Computed values

Q: What does r2SCAN+rVV10 give for C14H20O6 [P-1]?
A: The K/G is 2.51, the speed of sound (longitudinal) is 3.62 km/s, the transverse elastic wave velocity v_t is 1.85 km/s, the average elastic wave velocity v_m is 2.07 km/s, the Debye temperature (Θ_D) is 299 K and the lower limit of lattice thermal conductivity is 0.96 W/m·K.

Q: What does r2SCAN+rVV10 give for BaPb2Te3 [Immm]?
A: The electron effective mass along the b axis is 0.072 m_0, the m_e*[100] is 0.72 m_0 and the m_e* along c is 2.1 m_0.

Task: estimate the r2SCAN meta-GGA result for Pr2Ni7P4 [Pmn21].
Answer: lightness (L*) 74, redness (a*) 2, CIELAB yellow-blue coordinate b* 4 and CIELAB chroma C* 5

Q: What does r2SCAN meta-GGA give for Li5BiS4 [Immm]?
A: The distance to the convex hull is 53 meV per atom, the atomisation energy per atom is 3.39 eV atom⁻¹, the ρ is 3.23 g/cm3 and the formation energy per atom including spin-orbit coupling is -1.156 eV atom⁻¹.

Q: What does r2SCAN meta-GGA give for Au4InSb2 [P-1]?
A: The formation energy from the elements is -0.03 eV atom⁻¹.

Q: What does r2SCAN meta-GGA give for Sc2PSe [R-3m]?
A: The V_zz(Sc) is 0.21 ×10²¹ V/m², the asymmetry parameter η of the Sc EFG tensor is 0.00, the Sc quadrupolar coupling magnitude is 1.10 MHz, the highest zero-field quadrupole resonance frequency of the Sc nuclei is 0.235 MHz, the V_zz(P) is 0.10 ×10²¹ V/m² and the asymmetry parameter η of the P EFG tensor is 0.00.

Task: estimate the r2SCAN+rVV10 result for Sr4SbPO [I4mm].
Answer: modulus of rigidity 31.7 GPa, E 77.9 GPa, Poisson ratio 0.23, ρ 4.33 g/cm3, hydrostatic bulk modulus 47.8 GPa and universal anisotropy index A^U 0.06

Q: What does r2SCAN meta-GGA give for La2Pd6B [P-3m1]?
A: The 450 nm reflectance is 46 %, the 550 nm reflectance is 51 %, the 633 nm reflectance is 46 % and the 650 nm reflectance is 45 %.

Q: What does r2SCAN meta-GGA give for Ba2Ca(HPO4)2(H2PO4)2 [P21/c]?
A: The number of 5p electrons per barium atom in filled states is 6.0, the Ba 5p-band center vs. VBM (occupied states) is -10.06 eV, the number of 1s electrons per hydrogen atom in filled states is 0.4, the H 1s-band center vs. VBM (occupied states) is -7.48 eV, the number of 3p electrons per phosphorus atom in filled states is 1.1 and the P 3p-band center vs. VBM (occupied states) is -4.85 eV.

Task: estimate the r2SCAN meta-GGA result for SrVO2(PO4) [P21/c].
Answer: V_zz(Sr) -4.75 ×10²¹ V/m², asymmetry parameter η of the Sr EFG tensor 0.19, Sr quadrupolar coupling magnitude 35.0 MHz, highest zero-field quadrupole resonance frequency of the Sr nuclei 5.81 MHz, V_zz(V) -7.11 ×10²¹ V/m² and asymmetry parameter η of the V EFG tensor 0.50

Task: estimate the r2SCAN meta-GGA result for La2Mg4NiAu [Amm2].
Answer: unscreened Drude ħω_p 3.09 eV, smallest eigenvalue of the unscreened plasma frequency tensor 2.54 eV, lowest volume plasmon energy E_p 11.11 eV, quasi-static Q_LSPR (−ε_1/ε_2) at 633 nm 0.30, fraction of incident sunlight absorbed by an opaque specimen 38 % and visible light transmittance of a 10 nm film 22 %

Q: What does r2SCAN+U give for NaUO2(CO3) [Pmn21]?
A: The abs(m_spin) on U (SOC) is 0.69 Bohr magnetons.